Simulation summary

r2SCAN+rVV10 run on HfO2(001) (monoclinic, aminated, 3.8 bridging NH2 + 3.8 bridging OH per nm²), F atom (in F5W; bonded to W; accepting an H bond from N, accepting an H bond from O; one of 4 alike) of reacted WF6 (split into F5H2NW (with NH2 from the slab, on Hf and O) and F (on Hf)), adsorbed at a surface density of 0.95 × 10¹⁴ per cm² (remark: the surface is metastable, as it has a lower form; other products may be lower) finished: bond length d(F-W) = 1.93 Å, accepted H-bond length (H···acceptor, O donor) = 1.78 Å, accepted H-bond length (H···acceptor, N donor) = 1.98 Å, vertical offset Δz from the highest non-H atom of the pre-adsorption surface = 1.6 Å